At the r²SCAN level, antiperovskite AlEr3C shows a g(EF) of 0.094 per eV per atom.
According to r²SCAN, monoclinic HfFe2Pd8 intermetallic (space group C2/m, No. 12) has a heat of formation of -0.38 eV/atom.
At the r2SCAN+rVV10 level, monoclinic NaLiTlBr3 (sodium lithium thallium bromide) (space group P2_1/m, No. 11) shows a calculated smallest same-k valence-to-conduction gap with SOC of 3.72 eV.
According to r2SCAN+U, rhombohedral MnTi2P3O12 (space group R-3c, No. 167) has a Bader volume averaged over Mn sites of 11.7 Å3, a Bader volume averaged over Ti sites of 7.3 Å3, a Bader volume averaged over P sites of 2.8 Å3 and a Bader volume averaged over O sites of 15.6 Å3.
At the r²SCAN level, orthorhombic Dy3GaO6 (dysprosium gallium oxide) (space group Cmc2_1, No. 36) shows a bulk modulus B0 of 157 GPa.
According to r²SCAN, hexagonal Mg14SiSb (space group P-6m2, No. 187) has a G-modulus of 19.6 GPa, a Young's modulus of elasticity of 51.2 GPa, a Poisson coefficient of 0.31, a crystallographic density Dx of 2.34 g/cc, a bulk modulus of elasticity of 44.4 GPa and a universal anisotropy factor AU of 0.42.
According to r2SCAN+rVV10 shifted to the HSE06 gap, PbAc2I2 (space group R-3m) has a refractive index for 589 nm light polarised normal to the c axis of 2.96 and a refractive index along the c axis at 589 nm of 3.84.
According to r2SCAN+rVV10, KCuHgBr4 (space group P21/m) has a volume per atom of 28.4 Å3/atom.
According to r²SCAN, Sr2AuZn2 (space group C2/m) has a L* of 83, a CIELAB a* of 3, a b* value of 5 and a C* value in CIELAB color space of 6.
At the r²SCAN level, tetragonal Y2Pd3AuGa4 intermetallic (space group P-4m2, No. 115) shows a heat of formation of -0.79 eV/atom.
According to r²SCAN, tetragonal BaAgAl2Sn intermetallic (space group I4mm, No. 107) has a reflectance at 450 nm of 58 %, a reflectance at 550 nm of 57 %, a reflectance at 633 nm of 56 % and a reflectance at 650 nm of 55 %.
At the r²SCAN level, Nb2RhPd (space group P4/mmm) shows a shortest Nb–Nb distance of 2.82 angstrom and a NN Rh–Pd separation of 2.82 angstrom.